Simulation summary

According to WC, SrBaNaO<sub>6</sub>I [F-43m, no. 216] has a calculated E<sub>g</sub> of 2.8 eV.
According to PBEsol, ordered Sn<sub>0.25</sub>Si<sub>0.375</sub>Ge<sub>0.375</sub> [Cm, no. 8] has a V/N of 24 A^3/atom.
At the PBEsol level, Zn<sub>2</sub>ZrCd [P4/mmm, no. 123] (lattice parameters set to MgZrZn<sub>2</sub> values) shows an average DOS within approximately ±0.2 eV of the Fermi level of 0.427 states/eV per atom, an average electron speed at the Fermi level of 6.196 10⁵ m/s, a directionally averaged bare plasma frequency of 5.327 eV, a Drude ħω_p (ab-plane component) of 5.349 eV, an ω<sub>p</sub> ∥ c of 5.283 eV and an orientation-averaged ρλ product of 12.08 10⁻¹⁶ Ω m².
According to MACE-MPA-0 (machine-learned potential), Al<sub>3</sub>RuMn<sub>2</sub> [P4/mmm, no. 123] has a V/N of 13 A^3/atom.